Calculations on an O atom (bonded to 3 Ga; 3.66 Å from the defect) (the higher in coupling of 2 such) at interstitial H (charge -1; as a hydroxyl; nearest metals Ga at 2.4 Å, Ga at 2.4 Å, Ga at 2.5 Å, Ga at 2.7 Å and In at 2.9 Å) in non-crystalline In-Ga oxide of metal composition In:Ga = 1:2 with LAK on r2SCAN geometries (remark: such values missed their lab check; a learned potential made the glass; metals trap two of the electrons, and in HSE06 such forms are almost never as stable as charge +1; includes a lasting rearrangement of the glass) yield a quadrupole coupling C_Q of ¹⁷O of 5.38 MHz.
With r2SCAN, we obtain for an O atom (of a hydroxyl; neighbours Zn at 2.04 Å (which has 5 O), Zn at 2.15 Å (3 O), In at 2.51 Å (6 O); H at 0.993 Å; 0.99 Å from the defect) at interstitial H (charge -1; as a hydroxyl; nearest metals Zn at 2.2 Å, Zn at 2.4 Å, Zn at 2.5 Å, In at 3.0 Å and In at 3.1 Å) in amorphous phase of In-Ga-Zn-O with 3:2:1 cation stoichiometry (remark: such values missed their lab check; a learned potential made the glass; the structure isn't a minimum in HSE06; it may ionize in a larger cell; metals trap two of the electrons, and in HSE06 such forms are almost never as stable as charge +1) a quadrupole coupling C_Q of ¹⁷O of -4.43 MHz and a field-gradient asymmetry η of 0.54.
With HSE06 on r2SCAN geometries, we obtain for an O atom (bonded to 2 In and 1 Ga at 1.81 to 2.17 Å) in amorphous In-Ga oxide (In:Ga = 1:5) (defect-free, quenched sample 4) (remark: such values missed their lab check; a learned potential made the glass) a quadrupole coupling C_Q of ¹⁷O of 5.21 MHz.
With LAK on r2SCAN geometries, we obtain for an O atom (bonded to 4 Zn; 3.72 Å from the defect) at an O vacancy holding two H (charge +2; as one H on metal and a hydroxyl; the missing O was bonded to 2 Ga and 1 Zn; nearest metals Ga at 1.8 Å, Ga at 1.9 Å, Zn at 2.6 Å, Zn at 3.2 Å and Ga at 3.4 Å) in amorphous phase of In-Ga-Zn-O with 1:3:6 cation stoichiometry (remark: such values missed their lab check; a learned potential made the glass) a quadrupole coupling C_Q of ¹⁷O of 1.32 MHz.
Calculations on an O atom (neighbours Zn at 1.89 Å (which has 3 O), Zn at 1.96 Å (4 O), Zn at 2.00 Å (4 O), Zn at 2.05 Å (4 O); 3.11 Å from the defect) at an O vacancy (charge 0; the missing O was bonded to 2 In and 2 Zn; nearest metals In at 1.5 Å, Zn at 1.9 Å, Zn at 2.4 Å, In at 2.5 Å and Zn at 2.9 Å) in non-crystalline In-Zn oxide of metal composition In:Zn = 1:2 with LAK on r2SCAN geometries (remark: such values missed their lab check; a learned potential made the glass; includes a lasting rearrangement of the glass) yield a quadrupole coupling C_Q of ¹⁷O of 2.14 MHz and a field-gradient asymmetry η of 0.44.
Calculations on an O atom (bonded to 3 Ga; 3.20 Å from the defect) at interstitial H (charge +1; as a hydroxyl; nearest metals Ga at 2.4 Å, Ga at 2.5 Å, Ga at 2.9 Å, Ga at 3.0 Å and Ga at 3.0 Å) in amorphous Ga-Zn oxide (Ga:Zn = 5:1) with HSE06 on r2SCAN geometries (remark: such values missed their lab check; a learned potential made the glass) yield a quadrupole coupling C_Q of ¹⁷O of 6.22 MHz.
Calculations on an O atom (bonded to 1 Ga and 3 Zn; 3.40 Å from the defect) at an O vacancy (charge 0; the missing O was bonded to 1 Ga and 3 Zn; nearest metals Zn at 1.5 Å, Ga at 1.7 Å, Zn at 2.2 Å, Zn at 2.2 Å and Zn at 3.3 Å) in non-crystalline Ga-Zn oxide of metal composition Ga:Zn = 1:2 with HSE06 on r2SCAN geometries (remark: such values missed their lab check; a learned potential made the glass) yield a quadrupole coupling C_Q of ¹⁷O of 3.59 MHz.
Calculations on an O atom (bonded to 1 In and 2 Ga; to 2 In and 1 Ga without the defect; 3.58 Å from the defect) at an O vacancy with one H 3.3 Å away (charge -1; as H on metal; the missing O was bonded to 1 In and 2 Ga; the metals nearest to the vacant site are In at 1.5 Å, Ga at 1.7 Å, Ga at 2.7 Å, Ga at 3.5 Å and In at 3.7 Å) in non-crystalline In-Ga oxide of metal composition In:Ga = 1:1 with HSE06 on r2SCAN geometries (remark: such values missed their lab check; a learned potential made the glass; metals trap two of the electrons, and in HSE06 such forms are almost never as stable as charge +1) yield a quadrupole coupling C_Q of ¹⁷O of 4.18 MHz.
Calculations on an O atom (bonded to 1 In and 2 Ga; 3.25 Å from the defect) at an O vacancy with one H 2.3 Å away (charge -1; as H on metal; the missing O was bonded to 2 In and 2 Zn; the metals nearest to the vacant site are Zn at 1.6 Å, In at 1.8 Å, Zn at 1.9 Å, In at 2.3 Å and Ga at 3.4 Å) in a-InGaZnO4 model prepared by cooling at 270 K/ps with LAK on r2SCAN geometries (remark: such values missed their lab check; a learned potential made the glass; it may ionize in a larger cell; metals trap two of the electrons, and in HSE06 such forms are almost never as stable as charge +1) yield a quadrupole coupling C_Q of ¹⁷O of 4.36 MHz.
Calculations on an O atom (bonded to 2 In and 1 Ga; 3.19 Å from the defect) at an O vacancy (charge +2; the missing O was bonded to 3 In; nearest metals In at 2.2 Å, In at 2.3 Å, In at 2.4 Å, Ga at 3.6 Å and Ga at 3.8 Å) in non-crystalline In-Ga oxide of metal composition In:Ga = 3:1 with r2SCAN (remark: such values missed their lab check; a learned potential made the glass; includes a lasting rearrangement of the glass) yield a quadrupole coupling C_Q of ¹⁷O of 4.78 MHz and a field-gradient asymmetry η of 0.29.
With HSE06 on r2SCAN geometries, we obtain for an O atom (bonded to 1 In, 1 Ga and 1 Zn at 1.82 to 2.24 Å) in amorphous phase of In-Ga-Zn-O with 1:3:2 cation stoichiometry (quenched sample no. 6, free of defects) (remark: such values missed their lab check; a learned potential made the glass) a quadrupole coupling C_Q of ¹⁷O of 2.92 MHz.
With LAK on r2SCAN geometries, we obtain for an O atom (bonded to 3 In; 3.61 Å from the defect) at two interstitial H from a split H2 (charge 0; as one H on metal and a hydroxyl; the metals nearest to either H are In at 1.9 Å, In at 2.1 Å, In at 2.6 Å, In at 2.6 Å and In at 3.1 Å) in amorphous In2O3 (remark: such values missed their lab check; a learned potential made the glass; includes a lasting rearrangement of the glass) a quadrupole coupling C_Q of ¹⁷O of 2.43 MHz.